Q: What does r2SCAN+rVV10 give for CaCl2F2 (C2/m)?
A: The effective mass of electrons in the layer plane is 4.8 m_0, the density-of-states mass of conduction electrons is 4.2 m_0, the electron effective density of states (Nc) at 300 K is 2.1e+20 per cm³, the E_CB2 − E_CB1 is 3.47 eV, the hole effective mass mp* is 2.9 m_0 and the in-plane mh* is 1.9 m_0.